{"formula": "BeTeO4", "sg": "I-4", "case": "+5.4% shear strain between [100] and [001]", "xc": "HSE06@PBE", "calculated direct band gap [eV]": 4.864}
{"formula": "W2SSe2Te", "sg": "Cm", "case": "+3.6% shear strain between [001] and [010]", "xc": "r2SCAN+rVV10", "calculated direct band gap [eV]": 1.353}